Calculated properties

At the HSE06+D3 level, Dy3GaS6 in #36 (remark: 4f moments left out) shows a magnetization M of 0.0 μB per atom.

At the r²SCAN level, Cu3TiS4 in #215 shows a magnetization M of 0.1 μB per atom.